At the r2SCAN level, Cd2Sn2AsSb3 [C2] shows a formation energy of -0.1 eV per atom. According to HSE06, Ga2In5AsSb6 [R3m, rhombohedral] has a formation energy of -0.2 eV per atom.